DFT results

Within r2SCAN with a full core hole, an O atom (neighbours In at 2.19 Å (which has 5 O), In at 2.25 Å (5 O), In at 2.29 Å (5 O), In at 2.32 Å (6 O); 1.68 Å from the defect) at an O vacancy (charge +2; the missing O was bonded to 4 In; nearest metals In at 2.0 Å, In at 2.3 Å, In at 2.5 Å, In at 2.6 Å and In at 3.1 Å) in a-InGaZnO (In:Ga:Zn = 4:1:1) (remark: such values missed their lab check; a learned potential made the glass; includes a lasting rearrangement of the glass) is found to have a shift of the onset of the O K-edge absorption (relative to the same atom without the defect) of -0.40 eV and a shift of the centroid of the O K-edge absorption (relative to the same atom without the defect) of -0.56 eV. Within r2SCAN with a full core hole, an O atom (of a hydroxyl; neighbours Ga at 1.93 Å (which has 4 O), In at 2.35 Å (6 O); H at 0.975 Å; 0.97 Å from the defect) at interstitial H (charge +1; as a hydroxyl; nearest metals Ga at 2.4 Å, In at 2.6 Å, In at 2.8 Å, Zn at 2.9 Å and Ga at 3.1 Å) in amorphous InGaZnO<sub>4</sub> quenched at 270 K/ps (remark: such values missed their lab check; a learned potential made the glass) is found to have a shift of the onset of the O K-edge absorption (relative to the same atom without the defect) of 2.07 eV and a shift of the centroid of the O K-edge absorption (relative to the same atom without the defect) of 1.16 eV. An O atom (of a hydroxyl; neighbours Zn at 2.03 Å (which has 4 O), In at 2.23 Å (5 O), In at 2.24 Å (6 O); H at 0.969 Å; 0.97 Å from the defect) at interstitial H (charge +1; as a hydroxyl; nearest metals Zn at 2.3 Å, In at 2.4 Å, In at 2.6 Å, In at 2.7 Å and In at 3.5 Å) in a-InGaZnO (In:Ga:Zn = 3:2:1) was studied in LAK with a full core hole on r2SCAN geometries (remark: such values missed their lab check; a learned potential made the glass), where its shift of the onset of the O K-edge absorption (relative to the same atom without the defect) equals 2.27 eV and its shift of the centroid of the O K-edge absorption (relative to the same atom without the defect) equals 0.84 eV. Within LAK with a full core hole on r2SCAN geometries, an O atom (neighbours Ga at 1.85 Å (which has 4 O), Ga at 1.90 Å (3 O), Ga at 1.93 Å (4 O); 2.2 Å from the defect) at an O vacancy (charge 0; the missing O was bonded to 4 Ga; nearest metals Ga at 1.8 Å, Ga at 2.1 Å, Ga at 2.3 Å, Ga at 2.3 Å and Ga at 3.2 Å) in amorphous In-Ga-O with In:Ga = 1:2 (remark: such values missed their lab check; a learned potential made the glass) is found to have a shift of the onset of the O K-edge absorption (relative to the same atom without the defect) of 0.05 eV and a shift of the centroid of the O K-edge absorption (relative to the same atom without the defect) of -0.13 eV. An O atom (neighbours Ga at 1.86 Å (which has 4 O), Zn at 2.02 Å (3 O), Zn at 2.03 Å (5 O), Zn at 2.15 Å (4 O); 2.67 Å from the defect) at an O vacancy (charge 0; the missing O was bonded to 1 Ga and 3 Zn; nearest metals Zn at 1.5 Å, Ga at 1.7 Å, Zn at 2.2 Å, Zn at 2.2 Å and Zn at 3.3 Å) in amorphous Ga-Zn oxide (Ga:Zn = 1:2) was studied in r2SCAN with half a core hole (remark: such values missed their lab check; a learned potential made the glass), where its shift of the onset of the O K-edge absorption (relative to the same atom without the defect) equals -0.93 eV and its shift of the centroid of the O K-edge absorption (relative to the same atom without the defect) equals -0.24 eV. Within r2SCAN with a full core hole, an O atom (neighbours Zn at 1.94 Å (which has 4 O), Zn at 1.99 Å (4 O), Zn at 2.06 Å (4 O), Zn at 2.07 Å (4 O); 3.94 Å from the defect) at an O vacancy (charge 0; the missing O was bonded to 4 Zn; nearest metals Zn at 1.2 Å, Zn at 1.5 Å, Zn at 2.6 Å, Zn at 3.0 Å and Zn at 3.0 Å) in amorphous In-Zn-O with In:Zn = 1:3 (remark: such values missed their lab check; a learned potential made the glass; it may ionize in a larger cell; includes a lasting rearrangement of the glass) is found to have a shift of the onset of the O K-edge absorption (relative to the same atom without the defect) of -0.14 eV and a shift of the centroid of the O K-edge absorption (relative to the same atom without the defect) of -0.11 eV. The O atom (of those within 4 Å) whose 1s level changes most at an O vacancy (charge +2) in a-InGaZnO (In:Ga:Zn = 1:2:1) was studied in r2SCAN with half a core hole (remark: such values missed their lab check; a learned potential made the glass; some sites aren't minima in HSE06; some sites include a lasting rearrangement of the glass), where its shift of the onset of the O K-edge absorption (relative to the same atom without the defect, mean over the 6 sites where it's bonded to 2 Ga and 1 Zn) equals -0.25 eV, its shift of the onset of the O K-edge absorption (relative to the same atom without the defect, mean over the 3 sites where it's bonded to 2 Ga and 2 Zn) equals -0.23 eV, its shift of the onset of the O K-edge absorption (relative to the same atom without the defect, mean over the 3 sites where it's bonded to 3 Ga) equals -0.08 eV, its shift of the onset of the O K-edge absorption (relative to the same atom without the defect, mean over the 3 sites where it's bonded to 2 In and 1 Ga) equals -0.26 eV, its shift of the onset of the O K-edge absorption (relative to the same atom without the defect, mean over the 3 sites where it's bonded to 1 In and 2 Ga) equals -0.08 eV and its shift of the onset of the O K-edge absorption (relative to the same atom without the defect, mean over the 4 sites where it's bonded to 1 In, 2 Ga and 1 Zn) equals -0.16 eV. An O atom (of a hydroxyl; neighbours Zn at 2.00 Å (which has 4 O), Zn at 2.11 Å (4 O), Zn at 2.14 Å (4 O); H at 0.972 Å; 0.97 Å from the defect) at interstitial H (charge +1; as a hydroxyl; nearest metals Zn at 2.4 Å, Zn at 2.5 Å, Zn at 2.5 Å, Zn at 2.6 Å and Zn at 2.6 Å) in amorphous Ga-Zn-O with Ga:Zn = 1:5 was studied in r2SCAN with a full core hole (remark: such values missed their lab check; a learned potential made the glass), where its shift of the onset of the O K-edge absorption (relative to the same atom without the defect) equals 1.45 eV and its shift of the centroid of the O K-edge absorption (relative to the same atom without the defect) equals 0.77 eV. Within r2SCAN with a full core hole, an O atom (neighbours Ga at 1.82 Å (which has 4 O), Zn at 1.89 Å (3 O), Ga at 1.91 Å (4 O); 2.81 Å from the defect) at an O vacancy (charge 0; the missing O was bonded to 2 Ga and 1 Zn; nearest metals Zn at 1.4 Å, Ga at 1.7 Å, Ga at 3.0 Å, Ga at 3.1 Å and Ga at 3.4 Å) in amorphous Ga-Zn-O with Ga:Zn = 1:1 (remark: such values missed their lab check; a learned potential made the glass) is found to have a shift of the onset of the O K-edge absorption (relative to the same atom without the defect) of -0.13 eV and a shift of the centroid of the O K-edge absorption (relative to the same atom without the defect) of 0.05 eV. Within r2SCAN with half a core hole, an O atom (neighbours Ga at 1.84 Å (which has 4 O), Ga at 1.86 Å (4 O), In at 2.16 Å (5 O); 3.61 Å from the defect) at an O vacancy (charge +2; the missing O was bonded to 1 In and 2 Ga; nearest metals Ga at 1.8 Å, In at 1.9 Å, Ga at 2.9 Å, Ga at 3.2 Å and In at 3.7 Å) in amorphous In-Ga oxide (In:Ga = 1:1) (remark: such values missed their lab check; a learned potential made the glass) is found to have a shift of the onset of the O K-edge absorption (relative to the same atom without the defect) of 0.78 eV and a shift of the centroid of the O K-edge absorption (relative to the same atom without the defect) of -0.07 eV. An O atom (neighbours Ga at 1.85 Å (which has 4 O), Zn at 2.10 Å (4 O), Zn at 2.11 Å (4 O), In at 2.48 Å (6 O); 1.64 Å from the defect) at an O vacancy (charge +2; the missing O was bonded to 1 In, 1 Ga and 2 Zn; nearest metals Zn at 1.9 Å, Zn at 2.2 Å, Ga at 2.4 Å, In at 2.6 Å and Zn at 3.1 Å) in a-InGaZnO (In:Ga:Zn = 5:1:6) was studied in r2SCAN with a full core hole (remark: such values missed their lab check; a learned potential made the glass), where its shift of the onset of the O K-edge absorption (relative to the same atom without the defect) equals -0.42 eV and its shift of the centroid of the O K-edge absorption (relative to the same atom without the defect) equals -0.41 eV. Within r2SCAN with a full core hole, an O atom (neighbours In at 2.08 Å (which has 6 O), In at 2.10 Å (5 O), In at 2.14 Å (5 O); 2.88 Å from the defect) at an O vacancy (charge 0; the missing O was bonded to 3 In; nearest metals In at 1.6 Å, In at 2.0 Å, In at 2.3 Å, In at 3.6 Å and In at 3.6 Å) in amorphous In-Zn-O with In:Zn = 2:1 (remark: such values missed their lab check; a learned potential made the glass; it may ionize in a larger cell) is found to have a shift of the onset of the O K-edge absorption (relative to the same atom without the defect) of -0.15 eV and a shift of the centroid of the O K-edge absorption (relative to the same atom without the defect) of -0.11 eV.